Calculated properties

With GW (G0W0 from r2SCAN), we obtain for a V_{Te}⁰ center (next to 4 Cd) in ordered Cd₀.₆Hg₀.₄Se₀.₄Te₀.₆ in Cm, no. 8 (30-atom cell) a calculated largest energy gap near the Fermi level of 1.343 eV and a calculated E_LUMO − E_HOMO of 1.343 eV.
As measured, undoped ZnSe (wurtzite, P63mc) has a band gap of 2.8 eV. Calculations on a Ta_{Zn} center in 2H-zinc selenide (6.25% Ta) with DD-r2SCANH yield a calculated largest energy gap near the Fermi level of 1.358 eV, a calculated E_LUMO − E_HOMO of 0.726 eV, a net μ_spin per cell of 3 μ_B and a largest local spin magnetic moment μ_spin of 1.602 μ_B.